DFT results

Crystal; Symmetry; System; Method; Remark; Result
GaN (wurtzite), Zn content 8.33% and Ti content 8.33% of cation sites; -; (0001) film, -2% biaxial strain, one Ga40Zn4Ti4N48 SQS; r2SCAN+rVV10; this method missed its lab check; "in-plane optical dielectric constant (perpendicular to c) 5.65; high-frequency dielectric constant parallel to the c axis 6.09"
β-Ga2O3 (C2/m) with Nb on 4.17% of the Ga sites (1.6×10²¹ cm⁻³); -; periodic array of neutral dopants, site beside 6 O, at the undoped r2SCAN lattice, site symmetry m, no spin-orbit coupling; LAK on r2SCAN geometries; "not checked against measurements; dopant states pin the Fermi level, so the carrier count is an estimate"; "EF − EC (rigid-band approximation, undoped host at the same electron concentration) 0.628 eV; rigid-band density of states at the Fermi level of the undoped host at the same electron concentration 1.1e+21 per eV per cm³"
near-interface O vacancy with added NH, for a-HfO2 on a-InGa3Zn2O8; -; distance from interface 1 into the amorphous HfO2: 0.2 Å; DFT-HSE06; "one site in one model; not checked against measurements"; free-radical NH binding energy (positive for binding), total charge 0 unchanged 4.67 eV
anatase TiO2:Zr (1 Zr_Ti per 8 f.u.); -; (001)-oriented film under +2% biaxial strain, space group P2; r2SCAN+rVV10; not checked against measurements; "average Ti–ligand bond length 1.958 Å; d_min of Ti bonds 1.870 Å; effective number of nearest neighbors around Ti 5.9; maximum displacement of titanium atoms from their ideal sites 0.15 Å; average Zr–ligand bond length 2.074 Å; d_min of Zr bonds 2.058 Å"
amorphous In-Ga-Zn oxide (In:Ga:Zn = 1:2:1); -; "O atom (bonded to 2 Ga and 2 Zn; 2.39 Å from the defect) at an O vacancy holding one H (charge +1; as H on metal; the missing O was bonded to 1 In, 1 Ga and 1 Zn; nearest metals Ga at 1.8 Å, In at 2.1 Å, Zn at 2.5 Å, Ga at 2.8 Å and Zn at 3.4 Å)"; DFT-r2SCAN; "not checked against measurements; a learned potential made the glass; without the cell's charged background, about 0.2 eV higher per unit of positive charge; with the core hole its sign may differ"; "initial-state O 1s core-level binding energy shift relative to the O average in the defect-free film -0.08 eV; O 1s BE shift (initial state only, same atom, defective minus pristine) 0.28 eV"
gaseous PHF; -; name: fluorohydridophosphorus; ωB97M-V without VV10//ωB97X-D3(BJ); not checked against measurements; isotropic static electronic polarizability 4.19 Å3
cubic TiN; Fm-3m; vacancy-mediated migration of Al, occupying the N lattice site, associated with a missing N atom; optB86b-vdW on r2SCAN geometries; not checked against measurements; Eb(solute–vacancy), with Eb > 0 for attraction 0.13 eV
O⁻ + MoOClI dissociation channel of isolated MoO2ClI⁻; -; -; ωB97M-V//ωB97X-D3(BJ); "not checked against measurements; unsure, as CCSD(T) disagrees"; E_diss at 0 K 7.18 eV
N_O defect in a-In-Ga-Zn-O with a cation ratio of In:Ga:Zn = 3:1:1; -; oxygen site, original nearest neighbors: Zn 2.07 Å, In 2.12 Å, In 2.16 Å, In 2.22 Å; HSE06 (relaxed in HSE06); "a learned potential made the glass; not checked against measurements, and a related check on crystals missed; one site in one model"; "(+/0) donor level below the conduction band 0.52 eV; (0/-) acceptor level below the conduction band 1.18 eV; (+/-) transition level above the valence band 1.53 eV; (+/0) donor level above the valence band 1.86 eV; (0/-) acceptor level above the valence band 1.21 eV"
hydroxylated monoclinic HfO2(-111), with 2.3 terminal OH and 2.3 bridging OH per nm²; -; "band of the bend of OH bonded to two Hf (the higher in wavenumber of 2 such; 3 modes per cell), 1.3 nm² cell"; DFT-PBEsol; "not checked against measurements; rough, from few k-points"; IR intensity per cell summed over both in-plane directions 360 km/mol
orthorhombic IrScGe; Pnma; at the r2SCAN equilibrium geometry, lattice constants ordered b < a < c; r2SCAN + spin-orbit coupling; -; "ρλ along the a axis at constant λ 71.8 ×10⁻¹⁶ Ω m²; ρ₀λ product along b (constant mean free path approximation) 50.3 ×10⁻¹⁶ Ω m²; ρ₀λ product along c (constant mean free path approximation) 43.1 ×10⁻¹⁶ Ω m²; resistivity scaling figure of merit ρλ (constant-λ approximation, from orientation-averaged σ) 52.6 ×10⁻¹⁶ Ω m²"
WF6 adsorbed on the hydrogen-terminated Si0.5Ge0.5(100) surface with a (2×1) dimer reconstruction and a single H on each dimer atom; -; molecular adsorption, coverage 0.82 nm⁻²; r2SCAN+rVV10; "not checked against measurements; the gap nearly closes, so it's sensitive to the cell and method; one random arrangement of the alloy"; adsorption energy E_ads (negative = exothermic) -0.35 eV
cyclo[C(CH3)(SiH2)CHCHCHCH] adsorbed on Si-terminated PtSi(011) (axes b < a < c); -; -; r2SCAN+rVV10//rev-vdW-DF2; the same calculation in rev-vdW-DF2 missed its lab check; energy of formation from CH4(g), SiH4(g) and H2(g) 4.75 eV
a-Si3N4 surface bearing 4.3 NH2 groups and 4.3 NH groups per nm²; -; "reaction N-H* + WCl5 → N-WCl4* + HCl at a full inhibitor layer of acetylacetone (enol) (bound by Hacac + NH2* → C5H7O2* + NH3; 3.4 per nm²), less one molecule per cell,, slab cell with a surface area of 1.16 nm²"; rev-vdW-DF2//r2SCAN+rVV10; "not checked against measurements; its edge-sharing tetrahedra may be unusually reactive; one patch of a glass that a learned potential made; the slab has a lower form"; reaction energy from the separated reactants to the separated products -0.27 eV
La2Si2O7 in non-crystalline form; -; reaction La-O + H2O → La-OH + H-O of one molecule with one La-O bond, at one 2.43 Å bond picked as typical, with the attacked La bonded to 8 O, and the leaving O to 1 Si and 2 La at angles of 108° and 157° to the bond, in the product; r2SCAN+rVV10; "a learned potential made the glass; other bonds change too"; "Bader charge on La at the site of attack 2.22 e; atoms-in-molecules (AIM) net charge of the leaving oxygen -1.50 e; Bader charge q of the O from the incoming molecule -1.32 e; q_Bader(transferred H) 0.67 e"
Pt5CdAs; P4/mmm; r2SCAN structure; HSE06 + Boltzmann transport with a constant mean free path; not checked against measurements; "[ρ(B) − ρ(0)]/ρ(0) (orbital, B ⊥ J, mean of three axes, Bλ = 100 T nm) 1.7 %; [ρ(B) − ρ(0)]/ρ(0) (orbital, B ⊥ J, mean of three axes, Bλ = 1000 T nm) 36 %; orbital magnetoresistance with field parallel to current (average of three axes, B times mean free path = 100 T nm) 0.67 %; orbital magnetoresistance with field parallel to current (average of three axes, B times mean free path = 1000 T nm) 13 %"
gaseous n-Si4H10; -; name: tetrasilane; r2SCAN-D4//ωB97X-D3(BJ); not checked against measurements; vertical electron detachment energy of the anion 1.18 eV
face-centered cubic Pt; -; Cu(Pt) center; DFT-PBEsol; this method missed its lab check; "defect relaxation volume -3.2 Å3; dE_f/dε for biaxial strain in the (111) plane, tension positive 45 meV/%; strain derivative of the defect formation energy under uniaxial tension along [100] 10 meV/%"
near-interfacial N-centered dangling bond in Al2O3-on-Al0.25Ga0.75N(0001) (back-bond atoms: 2 Ga, 1 Al); -; 1.1 Å into the Al0.25Ga0.75N from interface 2, the N face, (000-1), of Al0.25Ga0.75N against Al2O3, total charge +1, reaction: among the atoms of N-H + H on an anion, a step that breaks N-H and O-H and forms N-H and O-H; DFT-r2SCAN; "one path at one site in one model; a more direct path may be much lower; more than one step, with one saddle converged; not checked against measurements"; "Ea (forward) 0.72 eV; activation energy for the reverse reaction, Ea,r 0.72 eV"
β-Ga2O3; C2/m; Na on Ga's site, charge -1, spin 1/2, on the Ga site with 6 O at a mean 2.00 Å, about C1 symmetry, nucleus: Na with 6 O at 2.11 to 2.28 Å, part of the defect, 2.28 Å from the atom with the most spin; r2SCAN on HSE06 geometries; the isotropic part lacks core polarization; "isotropic part of the sodium-23 hyperfine tensor -5.17 MHz; b(²³Na) [A∥ = a + 2b] 2.25 MHz"
dissociative electron attachment to gas-phase CHF2I yielding I⁻ and CHF2; -; -; ωB97M-V//ωB97X-D3(BJ); not checked against measurements; thermodynamic threshold (T = 0 K) -0.74 eV
B1 MgO; -; V(Mg)-Ga(Mg) associate, in the lowest-energy configuration along its migration path; DFT-r2SCAN; "a rival form or path lies close; not checked against measurements"; "lowest principal value of the force dipole tensor at defect charge q = -1, Fermi level at the top of the valence band (positive when it dilates the crystal) 1.3 eV; middle eigenvalue of the elastic dipole tensor, charge state -1, EF at the valence band maximum (positive for lattice expansion) 1.3 eV; largest principal value of the elastic dipole tensor in charge state -1 with the Fermi level at the VBM (positive for lattice expansion) 1.9 eV"
gas-phase Cl⁺ formation via e⁻ + BrCl → Br + Cl⁺ + 2e⁻; -; -; PBE0-D3(BJ)//ωB97X-D3(BJ); not checked against measurements; thermodynamic threshold (T = 0 K) 15.21 eV
monoclinic (P21/c) Hf0.5Zr0.5O2 with Y on 6.25% of the cation sites and Ta on 6.25% of the cation sites; -; clamped to the polar phase's (001) plane at +2% biaxial strain, in its own lowest orientation, one quasi-random Hf14Zr14Y2Ta2O64 cell; DFT-PBEsol; not checked against measurements; calculated band gap (counting any defect levels) 3.5 eV
a-InGaO (In:Ga = 1:2); -; "O atom (bonded to 1 In and 2 Ga; to 2 In and 1 Ga without the defect; 2.50 Å from the defect) at an O vacancy holding two H (charge 0; as two H on metals; the missing O was bonded to 1 In and 2 Ga; nearest metals Ga at 1.9 Å, In at 2.4 Å, In at 3.1 Å, Ga at 3.3 Å and Ga at 3.4 Å)"; HSE06 on r2SCAN geometries; "such values missed their lab check; a learned potential made the glass; includes a lasting rearrangement of the glass"; ¹⁷O quadrupole coupling C_Q (eQV_zz/h) 3.90 MHz
hydroxylated monoclinic ZrO2(-111) surface (4.5 bridging OH/nm²); -; "S atom (in CH3S; bonded to C, and to Zr of the surface; accepting an H bond from O) of reacted MeSH (split into CH3S (on Zr) and H (on O)), adsorbate coverage of 0.75 per nm²"; r2SCAN ΔSCF on r2SCAN+rVV10 geometries; "its lab check passed, but had no case like this; other products may be lower"; S 2p3/2 core-level binding energy (CLBE, from the surface's pre-adsorption vacuum level, aligned to one measured peak) 166.00 eV
the reaction AlH3Cl* + NiCl* → AlH2Cl* + NiHCl* on Al/Ni-terminated NiAl(110); -; -; optB88-vdW//rev-vdW-DF2; this method puts whole depositions too far uphill; ΔE_rxn (species adsorbed separately) -0.22 eV
the gas-phase dissociative ionization e⁻ + NEtMe → NEt + CH3⁺ + 2 e⁻; -; parent molecule: ethylmethylaminyl radical; r2SCAN-D4//ωB97X-D3(BJ); not checked against measurements; thermodynamic threshold (T = 0 K) 13.08 eV
melt-quenched amorphous InGaZnO4 (quench rate 270 K/ps); -; Ga atom (bonded to 5 O at 1.87 to 2.21 Å), quenched structure 4, no defects; LAK on r2SCAN geometries; "such values missed their lab check; a learned potential made the glass"; ⁷¹Ga quadrupole coupling constant (C_Q) -24.4 MHz
Si3N4/GaN(1-100); -; "N atom (bonded to 3 Si at 1.72 to 1.80 Å; 1.1 Å into the amorphous Si3N4 from the interface) in a stack"; PBEsol ΔSCF on HSE06 geometries; "atoms' shifts narrowly missed their lab check; one small model of the interface; includes this model's interface dipole"; "N 1s BE shift (reference: mean peak position inside the GaN) -0.83 eV; initial-state contribution to the N 1s core-level shift relative to the mean line inside the GaN -1.58 eV; N 1s final-state shift vs. the mean BE inside the GaN layer 0.75 eV"
wurtzite AlN; P63mc; N(i)-Ge(Al) associate, charge 0, atom: N with 1 N at 1.47 Å, 1 Ge at 1.75 Å and 3 Al at 2.03 to 2.12 Å, part of the defect; PBEsol ΔSCF on r2SCAN geometries; such values missed their lab check; N 1s core-level shift relative to the perfect crystal 0.88 eV
atomic H adsorbed on Ge(111), with one Cl on each top Ge atom; -; 0.80 adsorbates per nm²; r2SCAN+rVV10; "distant slab atoms move, so it may depend on the cell's size; at best metastable, as a reacted form is lower in r2SCAN+rVV10"; "deformation energy of the substrate 1.50 eV; interaction energy of the deformed adsorbate and surface -2.10 eV; E_ads,nl (nonlocal dispersion part of the adsorption energy) -0.04 eV; adsorption ΔZPE 0.19 eV; maximum adsorbate vibrational wavenumber (harmonic approximation) 2006 1/cm"